First-principles data

Formula  Space group  System  Theory  Remark  Result
gas-phase reaction H2O + cyclo[CH2SiH2CH2SiH2] → CH3SiH2CH2SiH2OH  -  second reactant: a molecular model of a carbosilane ring of two Si; surface modeled: a low-k organosilicate  r2SCAN-D4//ωB97X-D3(BJ)  not checked against measurements  reaction enthalpy at 298 K -175.4 kJ/mol
c-BN  -  phosphorus-on-boron substitution, neutral  DFT-PBEsol  from a small supercell, whose images affect the defect strongly  on-site force constant of P (softest direction) 31.9 eV/Å²; on-site force constant of P (intermediate direction) 51.3 eV/Å²; on-site force constant of P (stiffest direction) 54.4 eV/Å²
clean (10-10)-oriented GaN surface  -  N atom (bonded to 2 H and C, and to Ga of the surface; donating an H bond to N) of intact adsorbed aniline, coverage 1.01 per nm²  r2SCAN on r2SCAN+rVV10 geometries  -  Bader charge of N (ground state) -1.30 e; Bader charge of N (with the core hole, counting its charge) -1.32 e; adsorbate's gain of Bader electrons with the core hole (which overstates the charge transfer) 0.25
Si(111) capped by a monolayer of H, one on each topmost Si  -  etch step (*Si)Ge(OH)3 + HF(g) + H2O(g) → *SiH + GeF(OH)3(g) + H2O(g) (HF breaking the last Ge-Si back bond, with H2O as the proton's relay), 1.15 nm² cell  rev-vdW-DF2//r2SCAN+rVV10  not checked against measurements  co-adsorption energy of both molecules before reaction (negative if bound) -1.12 eV; reaction energy (from the separated reactants to the separated products) 0.06 eV; reaction energy (from the separated reactants to the adsorbed products, before desorption) -0.65 eV; desorption energy of both gaseous products 0.71 eV
P21/c HfO<sub>2</sub> doped with 12.5% Si on cation sites, the dopants filling adjacent cation planes in turn perpendicular to the b axis of the polar phase  -  stress-free, Hf28Si4O64 cell  r2SCAN+rVV10  not checked against measurements; the monoclinic phase is strongly distorted  Hill bulk modulus 214 GPa; Hill shear modulus 94 GPa
zinc- and silicon-codoped wurtzite AlN, with 8.33% and 8.33% of cation sites occupied, respectively  -  (0001) film at -2% biaxial strain, one quasi-random Al40Zn4Si4N48 cell  DFT (r2SCAN)  not checked against measurements  longitudinal sound speed along c at open circuit 11.09 km/s
HCl + Si(NH<sub>2</sub>)<sub>3</sub>(NHSiH<sub>3</sub>) → SiH<sub>3</sub>(NH<sub>2</sub>) + SiCl(NH<sub>2</sub>)<sub>3</sub> (in water)  -  undissociated molecules at 1 mol/L in pure water, no explicit solvent  LC-ωPBE-D3(BJ)/SMD//B3LYP-D4  checked against only a few measurements  Gibbs energy of reaction at 25 °C -43.2 kJ/mol
gaseous Sn(NMe2)  -  name: (dimethylamido)tin  ωB97M-V//ωB97X-D3(BJ)  -  change in the cation's energy on relaxing from the neutral's geometry -0.04 eV; change in the anion's energy on relaxing from the neutral's geometry -0.13 eV
gaseous SiMe2(OiPr)⁺  -  singlet, cation of: isopropoxodimethylsilicon  ωB97X-D3(BJ)  -  zero-point energy 4.721 eV
w-BeO:Mg with Mg at 16.7% of cation sites  -  stress-free, one quasi-random Be40Mg8O48 cell, single domain  hybrid DFT (HSE06)  not checked against measurements  piezoelectric constant d33 3.6 pm/V; piezoelectric constant d31 -1.6 pm/V; piezoelectric constant d15 -1.1 pm/V; piezoelectric constant d33,f of a clamped film (along c) 2.60 pm/V
SiN(CH<sub>3</sub>)<sub>2</sub>_ads + H_ads -> HN(CH<sub>3</sub>)<sub>2</sub>_ads + Si_ads on CoSi(100) (mixed Co/Si-terminated)  -  -  rev-vdW-DF2  the saddle is only one stage's, and another may be higher; DFT didn't follow the whole path  N-Si distance in the transition state (breaking bond) 1.85 Å; N-H distance in the transition state (forming bond) 1.52 Å; magnitude of the transition state's imaginary frequency (rigid slab) 877 cm-1; net Bader charge on the adsorbate in the transition state 0.24 e; zero-point correction to the forward barrier -0.07 eV
solid Co(nbd)(C5H5)  -  molecular crystal, space group C2/c, 8 formula units per primitive cell, an ordered model of a disordered crystal  rev-vdW-DF2  -  mean Co-C bond length 2.041 Å; shortest intermolecular C-H contact 2.64 Å; shortest intermolecular H-H contact 2.15 Å; shortest intermolecular C-C contact 3.53 Å; shortest intermolecular Co-C contact 4.08 Å
H-occupied O vacancy in amorphous In-Ga oxide with In:Ga = 1:5  -  mean over 9 sites with 1 In + 2 Ga around the site  hybrid DFT (HSE06)  a learned potential made the glass; not checked against measurements; the RPA puts such levels lower in energy; some of its traps are shallow in r2SCAN, and may ionise in a larger cell  transition level below conduction band (+1/-1) -0.26 eV; transition level below conduction band (+1/-1, after any downhill hop at each charge) -0.42 eV
tetragonal Al-Hf compound Al<sub>3</sub>Hf  #139  hafnium antisite on the aluminum site, the 4d Al site, D022 structure  LAK + defect scattering theory  not checked against measurements  residual resistivity in the dilute limit (averaged over directions) 27.8 μΩ cm per at.%
Rh atom inserted into amorphous TiSi  -  relaxed from the largest voids, mean over sites  DFT (r2SCAN)  not checked against measurements; a learned potential made the glass  solution energy (against bulk Rh) -1.45 eV
tetragonal ZrO<sub>2</sub> in P42/nmc with Gd at 6.25% and Ti at 3.12% of the cation sites and O vacancies at 1.56% of the O sites for charge neutrality  -  stress-free, one quasi-random Zr29Gd2TiO63 cell  HSE06 on r2SCAN+rVV10 geometries  not checked against measurements; 4f levels left out  highest filled level relative to the polar Pca21 phase's (aligned at the anions) -0.14 eV; lowest empty level relative to the polar Pca21 phase's (aligned at the anions) 0.79 eV